1. aqueous conversion of [Sc(SO4)2(H2O)4]⁻ (pentagonal bipyramidal, singlet, ligand bound by 3 sulfuryl O) to [Sc(SO4)2(H2O)3]⁻ (pentagonal bipyramidal, singlet, ligand bound by 4 sulfuryl O), balanced by liquid water; ligand, in any protonation state: sulfate: ωB97M-V/SMD//B3LYP-D4 with 12 explicit outer waters and a learned potential's vibrations (remark: not checked against measurements; unsure by about 10 kJ/mol) standard Gibbs energy change (ΔG°, 25 °C) 9.0 kJ/mol